transition-state theory on rev-vdW-DF2//r²SCAN+rVV10 run on bare Ru(0001), reaction Ta(NtBu)(NMe2)3 → C10H26N4Ta* + H* (by C-H scission; Ta(NtBu)(NMe2)3 = (tert-butylimido)tris(dimethylamido)tantalum) at a full inhibitor layer of (dimethylamino)trimethylsilane (bound by SiMe3(NMe2) → SiC5H14N* + ½ H2; 1.9 per nm²), 1.57 nm² cell, gas at 10 Pa (remark: not checked against measurements; an unconfirmed saddle; assumes that the H is carried off; the inhibitors move aside, over an unknown barrier; with estimated vibrations) finished: log10 of net reaction events per site per second at 150 °C, disregarding competing reactions = -16.0, log10 of net reaction events per site per second at 250 °C, disregarding competing reactions = -14.3, log10 of net reaction events per site per second at 350 °C, disregarding competing reactions = -13.2
CCSD(T)//ωB97X-D3(BJ) run on gas-phase dissociative ionization e⁻ + nPr → C3H6⁺ + H + 2 e⁻, parent molecule: propyl radical (remark: not checked against measurements) finished: thermodynamic threshold (T = 0 K) = 11.06 eV
HSE06 ΔSCF on r²SCAN+rVV10 geometries run on amorphous Al2O3 with 7.2 OH per nm², Cl atom (bonded to Ti; one of 4 alike) of intact adsorbed TiCl4, coverage 0.90 per nm² (remark: its lab check passed, but had no case like this; one small patch, and a learned potential made the glass; the surface is metastable, as it has a lower form) finished: Cl 2p3/2 binding energy (referenced to the vacuum level of the adsorbate-free surface, calibrated to one measured line) = 203.65 eV
ωB97M-V/SMD//B3LYP-D4 run on Si–H oxidation in SiH(SiH3)2–H (Si cluster model) by H2SO5(aq), 3 additional explicit water molecules, 1 M preassociated etchant, single-step oxidation (remark: this method missed its lab check; probably too high, as this functional overestimates saddles with a long O-O bond) finished: electronic energy of the transition state relative to the separated reactants (Si-O forms, H-O forms, Si-H breaks, O-O breaks and H transfer) = 101.8 kJ/mol
rev-vdW-DF2 run on bare anatase TiO2(101), ordered monolayer of the thiol C2H6S (R-SH → RS* + H*, R = ethyl, H* on a surface anion), 5.17 molecules per nm², 2 per cell (remark: this kind of calculation missed its lab check; such changes were mostly too negative; protons moved, so the layer isn't quite the equation's product) finished: Φ_coated − Φ_uncoated (step in E_vac at zero band bending) = -1.38 eV
HSE06 on r²SCAN geometries run on amorphous In-Ga-Zn oxide (In:Ga:Zn = 2:1:1), O atom (neighbours In at 2.06 Å (which has 5 O), In at 2.13 Å (6 O), In at 2.15 Å (5 O); 2.97 Å from the defect) at an O vacancy (charge +2; the missing O was bonded to 1 In and 2 Ga; nearest metals In at 2.1 Å, Ga at 2.6 Å, Ga at 2.7 Å, Zn at 3.2 Å and In at 3.3 Å) (remark: such values missed their lab check; a learned potential made the glass; the sign means little, as η is near 1) finished: ¹⁷O C_Q = 5.67 MHz, EFG asymmetry parameter η = 0.95
r²SCAN with HSE06 band edges + a polaron self-interaction correction run on alpha-AlF3, point defect Mg_Al, growth conditions chosen to minimise the dopant's formation energy, chemical potentials of -9.34 eV (Mg) and -12.23 eV (Al) referenced to the elements (remark: not checked against measurements) finished: formation energy in the 0 charge state with the Fermi level at the valence band maximum = 1.10 eV
LAK on r²SCAN geometries run on low-density amorphous structure of InGaZnO4 at 5.53 grams per cubic centimetre, O atom (bonded to 1 In, 1 Ga and 1 Zn; 3.38 Å from the defect) at an O vacancy (charge 0; the missing O was bonded to 1 In, 1 Ga and 1 Zn; nearest metals Zn at 1.4 Å, Ga at 1.7 Å, In at 1.9 Å, Zn at 2.8 Å and Zn at 3.4 Å) (remark: such values missed their lab check; a learned potential made the glass) finished: ¹⁷O C_Q = 4.93 MHz